crystal	symmetry	system	functional	calculated band gap [eV]	measured
Zn3S2Se	P63mc	-	hybrid DFT (HSE06)	2.9	-
Ca4Sn2S3O5	Pm	+1% (001) biaxial strain	PBE0-1/3	3.2	-
C14H6Mn2O6	P-1	at 1.5 GPa	DD-r²SCANH	5.4	-
Ti4Se3Te5	-	sheet	DFT (r2SCAN)	0.0	-
NaCl3	R-3m	-0.5% uniaxial strain along [1-100]	DSH	5.4	-
In4B3As7	R3m	-	DFT (r2SCAN)	0.0	-
Hf2PdNiSi4	Pm	-	hybrid DFT (HSE06)	0.0	-
LaCdIn2Al4	P4/mmm	+1.5% uniaxial strain along [110]	HSE12s	0.0	-
Mg3SiO	Imma	-	DFT (r2SCAN)	0.0	-
chalcopyrite cadmium germanium diphosphide	-	ordered, space group I-42d	DFT-LDA	0.7	CdGeP2 (I-42d): band gap 1.8 eV
Si2CN4	Aea2	uniaxial strain ∥ [010]: +1%	hybrid DFT (HSE06)	5.8	-
Ti5Ru3	P4/mmm	+0.8% (100) biaxial strain	hybrid DFT (HSE06)	0.0	-